At the HSE06 level, cubic Bi$_4$Ni$_3$Th$_3$ [I$\bar{4}$3d, No. 220] shows a calculated band gap of 1.0 eV.

At the G₀W₀@HSE06 level, MgGaNOF6 [Ima2] shows a lowest direct QP gap from one-shot GW starting from HSE06 of 8.48 eV and a minimum direct gap minus fundamental gap (G0W0 on HSE06) of 0.01 eV.

At the r²SCAN+rVV10 level, triclinic Al$_2$MoSe$_4$ [P1, No. 1] shows a ρ of 4.73 g/cc, a signed distance to the hull of all other phases (positive above) of 84 meV/atom and a cohesive energy of 4.26 eV per atom.

At the r2SCAN level, cubic Cu$_3$O$_4$Zr [Pm$\bar{3}$m, No. 221] shows a ρ of 7.00 g/cc, a signed distance to the hull of all other phases (positive above) of 361 meV/atom, a cohesive energy of 5.02 eV per atom and a N(E$_F$) of 0.33 per eV per atom.

At the HSE06 level, monoclinic Fe$_2$S$_8$SiZn$_3$ [Pc, No. 7] shows a calculated smallest direct gap of 2.40 eV.

At the r2SCAN level, hexagonal Co$_3$H [P6$_3$/mmc, No. 194] shows a mean atomic volume of 8 Å³ per atom.

According to r2SCAN, tetragonal Ba$_2$S$_5$ZnZr [I4/mmm, No. 139] has a net magnetization of 0.0 μB/atom.

According to r²SCAN+rVV10, YZr2Te3 [Imm2] has a ρ of 7.08 g/cc, a signed distance to the hull of all other phases (positive above) of 64 meV/atom, a cohesive energy of 5.17 eV per atom and a N(E$_F$) of 0.38 per eV per atom.